First-principles data

| crystal | symmetry | system | theory | remark | defect formation energy [eV] |
|---|---|---|---|---|---|
| Sn3Ge8C3 | Cm, monoclinic | neutral V_Sn defect (site 2 of 3), 42-atom cell, from the pure elements | DFT-PBEsol | - | 0.95 |
| FeTa2S6 | C2/m | neutral Ta vacancy, 27-atom cell, from the pure elements | rVV10 | - | 5.48 |
| MgIr4NiGa2 | P4/mmm | neutral Ir vacancy, 32-atom cell, from the pure elements | OFR2 | doubtful: it includes the strain energy of another functional's geometry | 0.93 |
| Sn2BiSbSe5 | Cm, monoclinic | neutral V_Se defect (site 4 of 5), 36-atom cell, from the pure elements | BEEF-vdW | doubtful: it includes the strain energy of another functional's geometry | 1.50 |
| Co5PdNi6 | Cmmm, orthorhombic | neutral V_Co defect (site 2 of 3), 36-atom cell, from the pure elements | PET-OMat-S (machine-learned potential) | - | 1.54 |
| Sn4Si3Ge5 | P3m1, trigonal | neutral V_Ge defect (next to 3 Si and 1 Sn), 36-atom cell, from the pure elements | r2SCAN+D3(BJ) | doubtful: it includes the strain energy of another functional's geometry | 2.02 |
| Zr7CN6 | C2/m, monoclinic | neutral V_Zr defect (site 3 of 4), 42-atom cell, from the pure elements | hybrid DFT (HSE06) | doubtful: it includes the strain energy of another functional's geometry | 3.10 |
| CaLaN4 | C2, monoclinic | neutral V_La defect, 24-atom cell, from the pure elements | hybrid DFT (HSE06) | doubtful: it includes the strain energy of another functional's geometry | 4.00 |
| HfRu2In | P4/mmm, tetragonal | neutral V_Hf defect, 32-atom cell, from the pure elements | r2SCAN+D3(BJ)-ATM | - | 5.53 |
| Au3Ag2In | P-6m2, hexagonal | neutral V_In defect, 24-atom cell, from the pure elements | MS-PBEl | doubtful: it includes the strain energy of another functional's geometry | 0.01 |
| Ti5Si3N | P63/mcm | neutral N-on-Si antisite, 36-atom cell, from the pure elements | TM | doubtful: it includes the strain energy of another functional's geometry | 1.46 |
| Pb4Cd2SnTe7 | Cm, monoclinic | neutral V_Te defect (site 7 of 7), 42-atom cell, from the pure elements | hybrid DFT (HSE06) | doubtful: it includes the strain energy of another functional's geometry | 2.23 |
| TiFeCoGa | F-43m | neutral Fe vacancy, 32-atom cell, from the pure elements | hybrid DFT (HSE06) | doubtful: it includes the strain energy of another functional's geometry | 1.00 |
| AuCu6Ga | P-6m2, hexagonal | neutral V_Cu defect (site 2 of 2), 24-atom cell, from the pure elements | DFT-PBEsol | - | 0.94 |
| FrRb2Ag3Sb2 | R-3m, rhombohedral | neutral Ar_i defect, 32-atom cell, from the pure elements | DFT (r2SCAN) | - | 2.00 |
| manganese gallate (MnGa2O4) | I-4, tetragonal | neutral V_O defect, 35-atom cell, from the pure elements | DFT-PBEsol | - | 3.85 |